DFT results

Within r²SCAN+rVV10//rev-vdW-DF2, the reaction NH3* → NH2* + H* on Ru(0001) precovered with 5.9 C2H5 per nm² (1.02 nm² cell) (remark: the same calculation in rev-vdW-DF2 missed its lab check on clean surfaces' barriers) is found to have an activation barrier from the adsorbed reactant of 1.27 eV, a reverse activation barrier from the separately adsorbed products of 1.42 eV, an energy of the transition state relative to the gas-phase reactant of 0.65 eV and an energy of the transition state less that on the clean surface, both relative to the gas of 0.71 eV.
2D Pb2STe (SnS prototype), top Pb+S, bottom Pb+Te (coherent polarization switching at fixed lattice, s = path length over all atoms) was studied in r²SCAN+rVV10 (remark: not checked against measurements), where its energy relative to the start at s = 0.82 Å equals 24.0 meV per 4-atom cell, its energy relative to the start at s = 0.92 Å equals 8.8 meV per 4-atom cell and its energy relative to the start at s = 1.05 Å equals 0.0 meV per 4-atom cell.
Within HSEsol, Sc on Si's site next to vanadium (V, which isn't a vacancy) on Si's site in 4H-SiC (space group P63mc) (in its lowest form at each charge) (remark: not checked against measurements) is found to have a relaxation volume (charge +1, Fermi level at the valence band top) of 10.3 Å³, a relaxation volume (charge +1, Fermi level at the conduction band bottom) of 10.7 Å³, a slope of the formation energy with tensile biaxial strain in the (001) plane (charge +1, Fermi level at the valence band top) of -365 meV/%, a slope of the formation energy with tensile strain under uniaxial stress along [100] (charge +1, Fermi level at the valence band top, minimum over orientations) of -161 meV/% and a slope of the formation energy with tensile strain under uniaxial stress along [100] (charge +1, Fermi level at the valence band top, maximum over orientations) of -130 meV/%.
Within r²SCAN-D4//ωB97X-D3(BJ), the gas-phase ligand exchange PtH3F3 + BH3 → PtH4F2 + BH2F (remark: not checked against measurements; a species has a lower, rearranged form; strong spin-orbit coupling is left out; a species is a high-lying triplet, not what would really form) is found to have a reaction enthalpy at 298 K of -229.6 kJ/mol.
Within r²SCAN+rVV10//rev-vdW-DF2, Al(N(CH3)2)3 adsorbed on Al/Cu-terminated η2-CuAl(001) (axes b < c < a) (remark: the same calculation in rev-vdW-DF2 missed its lab check) is found to have an adsorption energy (negative if bound) of -3.28 eV and a formation energy (against Al(s), CH4(g), NH3(g) and H2(g)) of 2.44 eV.
Within r²SCAN-D4/SMD//B3LYP-D4 with 12 explicit outer waters, the aqueous deprotonation reaction [Ba(HO2)(H2O)8]⁺ → [Ba(HO2)(OH)(H2O)5] + H⁺ + 2 H2O (ligand, in any protonation state: peroxide) (remark: the same calculation in ωB97M-V/SMD missed its lab check; the method's mean absolute error on like measurements is 2.6 log units; a species may have a lower form) is found to have a pKa at 25 °C of 13.3.
Within LAK on r²SCAN geometries, a Ga atom (bonded to 4 O at 1.78 to 1.88 Å) in amorphous In-Ga oxide (In:Ga = 1:1) (defect-free, quenched sample 8) (remark: such values missed their lab check; a learned potential made the glass) is found to have a quadrupole coupling C_Q of ⁷¹Ga of -11.7 MHz.
Within optB86b-vdW on r²SCAN geometries, K migration by the vacancy mechanism in NiSi2 (space group Fm-3m) (on Si's site, paired with a vacancy of Si) (remark: the same calculation in r2SCAN missed its lab check) is found to have an activation energy of diffusion at a fixed vacancy concentration of 0.37 eV.
Within PBEsol on HSE06 geometries, Os_Al in wurtzite aluminum nitride (+3 charge state, spin-1, near-C_3v symmetry) is found to have a net spin on all the Al atoms of 0.18 electrons, a net spin on all the N atoms of 0.80 electrons and a net spin on all the Os atoms of 1.02 electrons.
Diffusion of interstitial Nb in titanium nitride (space group Fm-3m, cubic) was studied in PBEsol on r²SCAN geometries (remark: not checked against measurements; a lower path may be missing), where its migration barrier (in all three dimensions) equals 2.15 eV and its solution energy at the highest saddle (against bulk Nb) equals 12.17 eV.
A surface O atom (bonded to 3 Y, and to Zn of the adsorbate; 0.4 Å below the adsorbate-free surface's top heavy atom) beside the adsorbed product of the step O-H* + ZnEt2 → O-ZnEt* + C2H6 on hydroxylated (111)-oriented slab of bixbyite Y2O3 with 3.1 bridged OH groups per nm² (θ = 0.52 nm⁻²) was studied in r²SCAN ΔSCF on r²SCAN+rVV10 geometries (remark: its lab check passed, but had no case like this; the product may have lower forms), where its core-level O 1s binding energy (from the vacuum level of the adsorbate-free surface, calibrated to one measured line) equals 532.95 eV, its core-level O 1s binding-energy shift (relative to the substrate's own line) equals 0.06 eV, its initial-state part of the O 1s shift (relative to the substrate's own line) equals 0.10 eV and its final-state (screening) part of the O 1s shift (relative to the substrate's own line) equals -0.04 eV.
An F atom (bonded to W; one of 6 alike) of intact adsorbed WF6 on β-Si3N4(10-10) surface with 4.5 NH2 and 4.5 NH groups per nm² (θ = 0.76 nm⁻²) was studied in PBEsol ΔSCF on r²SCAN+rVV10 geometries (remark: its lab check passed, but had no case like this; a bond of the surface opens; less sure, as electrons probably drifted into a level that the hole pulls down), where its core-level F 1s binding energy (from the vacuum level of the adsorbate-free surface, calibrated to one measured line) equals 688.86 eV.
Within HSE06 on r²SCAN geometries, an In atom (bonded to 6 O; 3.99 Å from the defect) at an O vacancy with one H 4.1 Å away (charge +1; as H on metal; the missing O was bonded to 4 In; the metals nearest to the vacant site are In at 2.2 Å, In at 2.3 Å, In at 2.5 Å, In at 2.7 Å and Zn at 2.9 Å) in non-crystalline In-Zn oxide of metal composition In:Zn = 5:1 (remark: such values missed their lab check, which had only other elements; a learned potential made the glass) is found to have a quadrupole coupling C_Q of ¹¹⁵In of -109 MHz.
Within transition-state theory on r²SCAN+rVV10 with PBEsol's prefactor, a Ni adatom on Pd(111) (remark: this method missed its lab check on barriers; the slab's magnetism may be an artefact) is found to have a rate per path of hopping in the easiest direction (25 °C) of 3.4e+09 s⁻¹, a rate per path of hopping in the easiest direction (100 °C) of 1.3e+10 s⁻¹ and a rate per path of hopping in the easiest direction (250 °C) of 6.1e+10 s⁻¹.
An In atom (bonded to 6 O; to 5 O without the defect; 2.75 Å from the defect) at interstitial H (charge -1; as a hydroxyl; nearest metals Ga at 2.4 Å, Ga at 2.7 Å, Ga at 2.7 Å, In at 2.7 Å and In at 2.8 Å) in amorphous In-Ga-Zn oxide (In:Ga:Zn = 1:3:2) was studied in DFT-r2SCAN (remark: not checked against measurements; a learned potential made the glass; metals trap two of the electrons, and in HSE06 such forms are almost never as stable as charge +1; without the cell's charged background, about 0.2 eV higher per unit of positive charge; with the core hole its sign may differ), where its initial-state In 1s binding-energy shift (relative to its element's mean in the defect-free film) equals 0.23 eV and its initial-state In 1s binding-energy shift (relative to the same atom without the defect) equals -0.08 eV.
Within DFT-r2SCAN, an O atom (bonded to 1 In and 2 Ga; 2.38 Å from the defect) at interstitial H (charge -1; as H on metal; nearest metals Ga at 1.5 Å, In at 2.5 Å, Ga at 2.8 Å, Ga at 2.9 Å and Ga at 3.2 Å) in non-crystalline In-Ga oxide of metal composition In:Ga = 1:5 (remark: such values missed their lab check; a learned potential made the glass; usually not the lowest form at this charge) is found to have a quadrupole coupling C_Q of ¹⁷O of -5.05 MHz and a field-gradient asymmetry η of 0.88.
A Be_B-C_N pair in c-boron nitride (charge -1, spin 1/2, about C3v symmetry, nucleus: N with 4 B at 1.55 to 1.59 Å, 2.45 Å from the atom with the most spin, mean of 3 alike) was studied in PBEsol on HSE06 geometries, where its isotropic ¹⁴N hyperfine coupling a equals 9.62 MHz, its axial ¹⁴N hyperfine coupling b (A∥ = a + 2b) equals 2.95 MHz, its quadrupole coupling eQVzz/h of ¹⁴N equals 0.09 MHz and its net spin on the atom (in its Voronoi cell) equals 0.049 electrons.
The recoil ejection of Hf(OH) from the surface of amorphous HfO2 with 6.7 OH per nm² (kick along the outward normal to the group Hf(OH) as a whole, which has 5 Hf-O bonds to the surface and whose Hf lies 3.64 Å below the highest atom, 1.19 nm² cell at 0 K, one trajectory after a recoil of 21.96 eV, the departing fragment being the kicked atoms with any ligands that hung on them, less any that have broken away) was studied in r²SCAN molecular dynamics (remark: may be off, as the trajectory didn't conserve energy well; a learned potential made the glass), where its force pulling the departing fragment back (at 11.8 fs) equals 5.65 eV/Å, its force pulling the departing fragment back (at 23.8 fs) equals 6.93 eV/Å, its force pulling the departing fragment back (at 35.8 fs) equals 6.61 eV/Å, its force pulling the departing fragment back (at 50.8 fs) equals 4.28 eV/Å, its force pulling the departing fragment back (at 65.8 fs) equals 1.19 eV/Å and its force pulling the departing fragment back (at 83.31 fs) equals 5.11 eV/Å.
Within DD-PBE0 on HSE06 geometries, In on Ga's site next to Mn on Ga's site in wurtzite GaN (space group P63mc) (charge 0, spin 2, about Cs symmetry, nucleus: Ga with 4 N at 1.94 Å, 3.26 Å from the atom with the most spin, mean of 2 alike) (remark: the isotropic part lacks core polarization) is found to have an isotropic ⁶⁹Ga hyperfine coupling a of 11.1 MHz and an axial ⁶⁹Ga hyperfine coupling b (A∥ = a + 2b) of 0.74 MHz.
An O atom (neighbours Ga at 1.81 Å (which has 4 O), Ga at 1.84 Å (4 O), Zn at 2.11 Å (4 O); 3.52 Å from the defect) at an O vacancy (charge +2; the missing O was bonded to 2 Ga and 1 Zn; nearest metals Zn at 2.5 Å, Ga at 2.9 Å, Ga at 2.9 Å, Zn at 2.9 Å and Ga at 3.1 Å) in non-crystalline Ga-Zn oxide of metal composition Ga:Zn = 1:1 (1 eV line broadening, absolute energy scale set by the measured peak of ZnO) was studied in r²SCAN with half a core hole (remark: not checked against measurements; a learned potential made the glass; includes a lasting rearrangement of the glass), where its peak cross-section of the O K-edge absorption (1st of 2 peaks) equals 1.05 Mb and its peak cross-section of the O K-edge absorption (2nd of 2 peaks) equals 0.98 Mb.
Within DFT-r2SCAN, diffusion of interstitial Ga in titanium monosilicide (space group Pnma, orthorhombic) (b < c < a) (remark: not checked against measurements) is found to have a migration barrier (along [010]) of 1.98 eV, a migration barrier (in all three dimensions) of 2.19 eV, a solution energy at the highest saddle (against bulk Ga) of 6.15 eV, an energy of the true interstitial above the lowest form, where it takes a host atom's site of 0.24 eV and a migration barrier as a true interstitial, never resting on a host atom's site of 1.73 eV.
Within DFT-r2SCAN, an O atom (bonded to 3 In and 1 Zn; 3.48 Å from the defect) at interstitial H (charge -1; as a hydroxyl; nearest metals Zn at 2.4 Å, Zn at 2.6 Å, In at 2.7 Å, In at 2.8 Å and In at 2.8 Å) in non-crystalline In-Zn oxide of metal composition In:Zn = 2:1 (remark: not checked against measurements; a learned potential made the glass; it may ionize in a larger cell; metals trap two of the electrons, and in HSE06 such forms are almost never as stable as charge +1; without the cell's charged background, about 0.2 eV higher per unit of positive charge; with the core hole its sign may differ) is found to have an initial-state O 1s binding-energy shift (relative to its element's mean in the defect-free film) of 0.17 eV and an initial-state O 1s binding-energy shift (relative to the same atom without the defect) of 0.44 eV.
Within DFT (LDA), zinc and titanium co-doped GaN, hexagonal BN-like polymorph with planarity enforced, 16.7% and 16.7% of cation sites respectively (pinned to the wurtzite polymorph's (0001) surface mesh, biaxial in-plane strain of 0%, cation disorder from a single Ga32Zn8Ti8N48 SQS) (remark: not checked against measurements) is found to have a lattice constant a of 3.181 Å and a lattice constant c of 4.868 Å.
a single Ta adatom at a close-packed step of Rh(100) was studied in DFT-PBEsol, where its energy at the step's foot relative to the terrace equals -0.476 eV.